Calculated properties

Within DFT (r2SCAN), ordered ScSe0.2S0.8 [R-3m] is found to have a spread of the superconducting gap over the Fermi surface in r2SCAN, with any correction for spin-orbit coupling of 46 %, a London penetration depth without defects in r2SCAN, with any correction for spin-orbit coupling of 54 nm, a coherence length without defects in r2SCAN, with any correction for spin-orbit coupling of 49 nm, a product of λ and the phonons' mean square energy of 317 meV² and a logarithmic mean energy of the phonons that couple in r2SCAN, with any correction for spin-orbit coupling of 16.5 meV.
YRhGa [Pnma] was studied in DFT (r2SCAN), where its spread of the superconducting gap over the Fermi surface in r2SCAN, with any correction for spin-orbit coupling equals 39 %, its London penetration depth without defects in r2SCAN, with any correction for spin-orbit coupling equals 67 nm, its coherence length without defects in r2SCAN, with any correction for spin-orbit coupling equals 222 nm, its product of λ and the phonons' mean square energy in r2SCAN, with any correction for spin-orbit coupling equals 114 meV² and its logarithmic mean energy of the phonons that couple in r2SCAN, with any correction for spin-orbit coupling equals 11.2 meV.
Within DFT (r2SCAN), Mg4Al3 [P6/mmm] is found to have a spread of the superconducting gap over the Fermi surface in r2SCAN, with any correction for spin-orbit coupling of 30 %, a London penetration depth without defects in r2SCAN, with any correction for spin-orbit coupling of 30 nm, a coherence length without defects in r2SCAN, with any correction for spin-orbit coupling of 591 nm, a product of λ and the phonons' mean square energy of 256.9 meV² and a logarithmic mean energy of the phonons that couple in r2SCAN, with any correction for spin-orbit coupling of 17.7 meV.
La5N4H [C2/m] was studied in DFT (r2SCAN), where its spread of the superconducting gap over the Fermi surface in r2SCAN, with any correction for spin-orbit coupling equals 102 %, its London penetration depth without defects in r2SCAN, with any correction for spin-orbit coupling equals 78 nm, its coherence length without defects in r2SCAN, with any correction for spin-orbit coupling equals 403 nm, its product of λ and the phonons' mean square energy in r2SCAN, with any correction for spin-orbit coupling equals 413 meV² and its logarithmic mean energy of the phonons that couple equals 22.4 meV.
CaYCu3 [Cmcm] was studied in DFT (r2SCAN), where its spread of the superconducting gap over the Fermi surface in r2SCAN, with any correction for spin-orbit coupling equals 90 %, its London penetration depth without defects in r2SCAN, with any correction for spin-orbit coupling equals 57 nm, its coherence length without defects in r2SCAN, with any correction for spin-orbit coupling equals 544 nm, its product of λ and the phonons' mean square energy equals 80.6 meV² and its logarithmic mean energy of the phonons that couple in r2SCAN, with any correction for spin-orbit coupling equals 9.4 meV.
ordered Sc1.5Ga0.5N [P63/mmc] was studied in DFT (r2SCAN), where its spread of the superconducting gap over the Fermi surface in r2SCAN, with any correction for spin-orbit coupling equals 201 %, its London penetration depth without defects equals 72 nm, its coherence length without defects in r2SCAN, with any correction for spin-orbit coupling equals 54 nm, its product of λ and the phonons' mean square energy in r2SCAN, with any correction for spin-orbit coupling equals 365 meV² and its logarithmic mean energy of the phonons that couple in r2SCAN, with any correction for spin-orbit coupling equals 6.6 meV.
In3S4 [Fd-3m] was studied in DFT (r2SCAN), where its spread of the superconducting gap over the Fermi surface in r2SCAN, with any correction for spin-orbit coupling equals 40 %, its London penetration depth without defects in r2SCAN, with any correction for spin-orbit coupling equals 87 nm, its coherence length without defects in r2SCAN, with any correction for spin-orbit coupling equals 22 nm, its product of λ and the phonons' mean square energy equals 367 meV² and its logarithmic mean energy of the phonons that couple in r2SCAN, with any correction for spin-orbit coupling equals 9.9 meV.
Within DFT (r2SCAN), CaDy4Zn5 [P4/mmm] is found to have a spread of the superconducting gap over the Fermi surface in r2SCAN, with any correction for spin-orbit coupling of 38 %, a London penetration depth without defects in r2SCAN, with any correction for spin-orbit coupling of 68 nm, a coherence length without defects in r2SCAN, with any correction for spin-orbit coupling of 182 nm, a product of λ and the phonons' mean square energy in r2SCAN, with any correction for spin-orbit coupling of 91 meV² and a logarithmic mean energy of the phonons that couple in r2SCAN, with any correction for spin-orbit coupling of 10.3 meV.
Within DFT (r2SCAN), Ga3Se4 [Fd-3m] is found to have a spread of the superconducting gap over the Fermi surface in r2SCAN, with any correction for spin-orbit coupling of 29 %, a London penetration depth without defects in r2SCAN, with any correction for spin-orbit coupling of 62 nm, a coherence length without defects in r2SCAN, with any correction for spin-orbit coupling of 407 nm, a product of λ and the phonons' mean square energy in r2SCAN, with any correction for spin-orbit coupling of 136 meV², a logarithmic mean energy of the phonons that couple in r2SCAN, with any correction for spin-orbit coupling of 11.3 meV and a depairing current density without defects of 6.5 MA/cm².
Within DFT (r2SCAN), CaTi2N3 [Immm] is found to have a spread of the superconducting gap over the Fermi surface in r2SCAN, with any correction for spin-orbit coupling of 202 %, a London penetration depth without defects in r2SCAN, with any correction for spin-orbit coupling of 80 nm, a coherence length without defects in r2SCAN, with any correction for spin-orbit coupling of 793 nm, a product of λ and the phonons' mean square energy in r2SCAN, with any correction for spin-orbit coupling of 847 meV², a logarithmic mean energy of the phonons that couple in r2SCAN, with any correction for spin-orbit coupling of 37.9 meV and a depairing current density without defects of 1.99 MA/cm².
SrGaGe [P63/mmc] was studied in DFT (r2SCAN), where its spread of the superconducting gap over the Fermi surface in r2SCAN, with any correction for spin-orbit coupling equals 38 %, its London penetration depth without defects in r2SCAN, with any correction for spin-orbit coupling equals 91 nm, its coherence length without defects in r2SCAN, with any correction for spin-orbit coupling equals 105 nm, its product of λ and the phonons' mean square energy in r2SCAN, with any correction for spin-orbit coupling equals 111 meV² and its logarithmic mean energy of the phonons that couple in r2SCAN, with any correction for spin-orbit coupling equals 10.5 meV.
Within DFT (r2SCAN), Y2Tc2C3 [C2/m] is found to have a spread of the superconducting gap over the Fermi surface in r2SCAN, with any correction for spin-orbit coupling of 64 %, a London penetration depth without defects in r2SCAN, with any correction for spin-orbit coupling of 80 nm, a coherence length without defects in r2SCAN, with any correction for spin-orbit coupling of 294 nm, a product of λ and the phonons' mean square energy in r2SCAN, with any correction for spin-orbit coupling of 729 meV² and a logarithmic mean energy of the phonons that couple in r2SCAN, with any correction for spin-orbit coupling of 24.6 meV.